Calculations on Sc3NS2 (space group P-3m1) with r²SCAN yield a volume-normalized absorption cross section of a small nanosphere in water (400–700 nm) of 29 μm²/μm³ and a volume-normalized absorption cross section of a small nanosphere in water (700–1350 nm) of 15 μm²/μm³. With r²SCAN, we obtain for VHf2B2 (space group P4/mbm, #127) a compression modulus of 186 GPa. With r²SCAN, we obtain for Ca3RhSi3 (space group Cmcm) a Rh 4d orbital occupancy per atom of 8.6, a mean energy of the filled rhodium 4d states measured from the Fermi level of -2.42 eV, a Si 3p orbital occupancy per atom of 3.5 and a mean energy of the filled silicon 3p states measured from the Fermi level of -2.49 eV. With r²SCAN+rVV10, we obtain for MnY2Te4 (space group Fd-3m, #227) an electric field gradient V_zz at Te of 11.6 ×10²¹ V/m² and an asymmetry parameter η of the Te EFG tensor of 0.00.